At the LAK ΔSCF on r2SCAN geometries level, a Zn atom (with a share of the trapped electrons; neighbours O at 2.01, 2.02 and 2.04 Å; nearest metal In at 2.65 Å; 1.52 Å from the defect) at an O vacancy (charge 0; the missing O was bonded to 2 In, 1 Ga and 1 Zn; nearest metals Zn at 1.5 Å, In at 1.9 Å, Ga at 2.1 Å, In at 3.0 Å and Ga at 3.6 Å) in amorphous InGaZnO4 generated with a cooling rate of 3 K/ps (remark: not checked against measurements; a learned potential made the glass; includes a lasting rearrangement of the glass) shows a core-level Zn 2p binding-energy shift (relative to its element's mean in the defect-free film) of -0.07 eV.